First-principles data

CdHfN2 [No. 166] (on the lattice of MgHfN2) was studied in M06, where its calculated smallest direct gap equals 4.474 eV.
BHg2LiSe4 [No. 82] was studied in SOGGA11-X, where its calculated smallest direct gap equals 3.213 eV.
Within HISS, AlAs2Bi3Ga4 [No. 44] (on the lattice of Ga4AlAs2Sb3) (remark: doubtful) is found to have a calculated smallest direct gap of 0.277 eV.
MgSnO2 [I4mm] (-0.5% biaxial strain in the (100) plane) was studied in HSE06+D3, where its calculated smallest direct gap equals 3.106 eV.